Simulation summary

strontium copper gallium silicide (SrCuGaSi2) (space group I-4m2, no. 119)
functional: r2SCAN meta-GGA
formation energy from the elements: -0.34 eV per atom

LaYCo (space group Cm)
functional: r2SCAN meta-GGA
formation energy from the elements: 0.00 eV per atom